Computed values

Within DFT-LDA, CsYIn2I2Br4 (P1) (remark: doubtful: the cell and its end members may not have kept one structure) is found to have an energy of mixing from CsYIn2Br6 and CsYIn2I6 in the R3 structure of -16.06 meV/atom.